1. L12 AgPt3 (Pm-3m, No. 221), Y dopant on an Ag site (Y_Ag), 1 of 8 replaced: r2SCAN+SOC density of states within about 0.4 eV of the Fermi energy 0.859 states/eV per atom
2. Ni7Ta (P-6m2, No. 187), Pd dopant on a Ni site (Pd_Ni) (site 1 of 3), 1 of 21 replaced: r2SCAN density of states within about 0.4 eV of the Fermi energy 1.370 states/eV per atom
3. CrCo8 (I4/mmm), Zn substituting for Co (next to 11 Co and 1 Cr), 1 in 24: r2SCAN (remark: doubtful: the cells may be in different spin or electronic states, so their differences needn't come from the stated change) density of states within about 0.4 eV of the Fermi energy 0.854 states/eV per atom, spin polarization ratio near the Fermi energy -52.88 %, net μ_spin per cell 36.89 μB, maximum local spin moment 2.964 μB
4. Ti4TaV3Si8 (Pmm2), neutral V-on-Ti antisite (site 4 of 4), 32-atom cell: r2SCAN density of states within about 0.4 eV of the Fermi energy 0.582 states/eV per atom